Simulation summary

Ca<sub>3</sub>RuO<sub>6</sub> [#12] | MACE-MPA-0 (machine-learned potential) | average volume per atom 13.4 A^3/atom